Cs2AgSbBr6 double perovskite (Fm-3m, cubic) by DFT (PBEsol) → direction-averaged optical dielectric constant 6.104, orientationally averaged refractive index in the long-wavelength limit 2.471, optical birefringence (extraordinary minus ordinary) 0.000
Ag4CuNiSn2 (Pm, monoclinic) by DFT (PBE) → ΔH_f 0.03 eV per atom
CoAl4 (I4/m, tetragonal), ε_[001] = -0.8%, uniaxial by DFT (PBEsol) → unit-cell edge length a 6.084 Å, lattice constant c 3.741 Å, volumetric mass density 4.002 g/cm^3, mean distance to the closest neighbouring atom 2.639 Å, shortest Al nearest-neighbour distance 2.632 Å, maximum distance from Al to its first-shell neighbors 2.807 Å
Ba2FeNbO6 (Amm2, orthorhombic), ISPIN = 1 by DFT (PBE) → total energy with respect to the ferromagnetically initialised solution 1004 meV per Fe atom
SnHfO4 (Cmmm, orthorhombic) by hybrid DFT (HSE06) → calculated E_g (direct) 4.101 eV
In3NPAs (Imm2, orthorhombic) by DFT (r2SCAN) → volume per atom 22.7 Å3/atom
TiO2 (P42/nmc, tetragonal), 4 GPa by DFT (PBEsol) → unit-cell edge length a 3.351 Å, lattice constant c 5.043 Å, volumetric mass density 4.684 g/cm^3, mean distance to the closest neighbouring atom 1.889 Å, shortest Ti nearest-neighbour distance 1.889 Å, maximum distance from Ti to its first-shell neighbors 1.889 Å [expt.: TiO2 (orthorhombic) at ambient pressure: density = 4170 kg/m³, or 4.17 g/cm³ (293 K)]
TiTaAl2 (I4/mmm, tetragonal) by DFT (PBE) → in-plane ρ_0 × λ (⊥ c) 10.66 10⁻¹⁶ Ω m², ρλ product along [001] 10.77 10⁻¹⁶ Ω m²
Janus SnSSe (P3m1, trigonal), biaxial ε_∥ = +0.5%, (0001) plane by PBE+D3(BJ) → ε_⊥ (normal to the (0001) plane) -0.492 %
Hf2Ti2Si3Ge (Pm, monoclinic), under +3.6% shear between [001] and [010] by DFT (PBE) → mean density of states in a window of roughly ±0.2 eV centred on E_F 0.287 states/eV per atom, ΔE vs. the undeformed cell 9.237 meV atom⁻¹, shear stress τ 4.998 GPa
Si5C3Ge2 (I-4m2, tetragonal), biaxial ε_∥ = -3%, (001) plane by DFT (r2SCAN) → ε_⊥ (normal to the (001) plane) 2.795 %
TaNbN2 (P-6m2, hexagonal) by MACE-MPA-0 (machine-learned potential) → ΔH_f -1.09 eV per atom
gray selenium (Se), under biaxial strain of +2.4% in the (0001) plane, other dimensions fixed by PBE+D3(BJ) → mean distance to the closest neighbouring atom 2.436 Å, shortest Se nearest-neighbour distance 2.436 Å, maximum distance from Se to its first-shell neighbors 2.436 Å
ZrTa2TiSi4 (Pmm2, orthorhombic) by DFT (r2SCAN) (remark: doubtful: it includes the strain energy of another functional's geometry) → ΔH_f -0.36 eV per atom
Cs2BaPbCl6 (P4/mmm) by DFT (PBE) → unit-cell edge length a 5.896 Å, lattice constant c 11.78 Å, volumetric mass density 3.338 g/cm^3, mean distance to the closest neighbouring atom 3.133 Å, shortest Pb nearest-neighbour distance 2.838 Å, maximum distance from Pb to its first-shell neighbors 2.948 Å
RbCOF3 (P21/c, monoclinic) by SevenNet-l3i5 (machine-learned potential) → ΔH_f -2.05 eV per atom